First-principles data

With r2SCAN+rVV10, we obtain for a (12-32) slab of AcN in R3m a surface formation energy of 1.00 J m-2.
With r2SCAN+U with the gap of HSE06, with independent particles, we obtain for TaV2O6 in P4_2/mnm a thin-film extinction coefficient (k) at λ = 193 nm of 0.98 and a n_film(193 nm) of 2.34.
Experiment gives Si (phase not stated) an electron mass of 0.19 m_e (lowest value of the anisotropic mass). Calculations on Si in Imma with r2SCAN, without spin-orbit coupling, over all directions yield an effective mass of electrons of 0.32 m₀.
With r2SCAN+rVV10, we obtain for BaSr2SnS4 in Cm a bulk modulus B_0 of 43 GPa.
With r2SCAN+D4, we obtain for Ge2Bi2Po3Te2 in P-3m1 a volume of 32.7 Å3/atom.
With r2SCAN+rVV10, we obtain for Os2TaGa in Fm-3m a magnetization M of 0.00 μB per atom.
In experiments on CaSiO3 (P-1), the density is 2.9 g/cm³ (wollastonite, specific gravity). Calculations on wollastonite (CaSiO3) in P-1 with r2SCAN yield a density ρ of 2.91 g/cm^3, a decomposition energy (negative if stable) of -28 meV/atom and an E_coh of 6.33 eV atom⁻¹.
Calculations on Ta2O3Cl3 in Amm2 (gap: G0W0, wavelength: 419, thickness: 500) with G0W0@r2SCAN yield a one-shot GW gap E_g to which the spectrum is adjusted of 2.25 eV.
Calculations on MgPt2Be2 in P4/mbm with r2SCAN yield a calculated energy gap of 0.00 eV.
Calculations on CsSnBi in Cmc2_1 with r2SCAN yield a largest principal value of the r2SCAN BTE lattice thermal conductivity tensor at 300 K of 0.23 W/(m K).
With DD-r2SCANH with spin-orbit coupling, we obtain for Fe7Ga5Al19 in Pm a calculated energy gap of 0.43 eV.
Calculations on LiMg6Ga2AlTe9 in Cm (gap: HSE06, wavelength: 589, thickness: 500) with an independent-particle absorption spectrum with spin-orbit coupling (r2SCAN, with HSE06's shift) yield a calculated energy of the absorption threshold above the fundamental gap, including spin–orbit interaction of 0.25 eV, an index of refraction at λ = 589 nm with spin–orbit interaction of 2.59 and a double refraction at a wavelength of 589 nm with spin-orbit effects included of 0.123.
Calculations on Ca3BeO in Pm-3m (temperature: 300) with self-consistent phonons (a learned potential corrected by r2SCAN, on DFT's structure as the potential relaxed it when warm) yield a static frequency of the softest supercell mode at 300 K from SCPH with an r2SCAN-corrected MLIP of -20 cm⁻¹, a SCPH static frequency of the lowest cell-doubling phonon at 300 K with an r2SCAN-corrected MLIP of -20 cm⁻¹, a static frequency of the lowest Γ-point optical phonon at 300 K from SCPH with an r2SCAN-corrected potential of 131 cm⁻¹, an anharmonicity score σ^A with quantum zero-point fluctuations at 300 K from SCPH using an r2SCAN-corrected machine-learned potential of 0.32, a volume at 300 K from SCPH with an r2SCAN-corrected machine-learned potential of 21.95 Å3/atom and a σ^A (300 K, SCPH, r2SCAN-corrected MLIP, no zero-point motion) of 0.32.
Calculations on Li3LuAt6 in C2/m with HSE06 yield a calculated smallest direct band-gap energy E_g,dir of 3.65 eV.
With r2SCAN, we obtain for ZrSiO4 in Cmcm a magnetization M of 0.00 μB per atom.
With r2SCAN+U, we obtain for Cu4GeO4 in I41/a a formation energy of -0.92 eV atom⁻¹.
Calculations on Na2TaNbO4 in P-6m2 with r2SCAN yield a volume of 10.8 Å3/atom.
With r2SCAN, we obtain for Co2Si3Te3 in R-3 a volume of 19.5 Å3/atom.
With Boltzmann transport with scattering in proportion to the density of states (r2SCAN's bands fitted to HSE06's, with spin-orbit coupling), we obtain for ScInSe2 in R-3m (temperature: 600, bands: hse06) a Seebeck coefficient S at 600 K and zero doping for a scattering rate proportional to the density of states of 391 μV/K.
With r2SCAN+rVV10, we obtain for Au3NbTe4 in P-3m1 a magnetization M of 0.00 μB per atom.
Calculations on GdAuO3 in Pnma with r2SCAN yield a calculated energy gap of 1.51 eV.
Calculations on BaTaNbO6 in P-1 with r2SCANh yield a calculated smallest direct band-gap energy E_g,dir of 5.22 eV, a calculated band gap including spin-orbit coupling of 5.12 eV, a density ρ of 6.01 g/cm^3 and a decomposition energy (negative if stable) of 14 meV/atom.
With r2SCAN+U, we obtain for BaCuF4 in I4/mcm (remark: the magnetic order is undecided) a magnetization M of 0.00 μB per atom.
Calculations on a (111) slab of ScAsO4 in Cmmm with r2SCAN yield an ionization potential (IP) of 7.52 eV.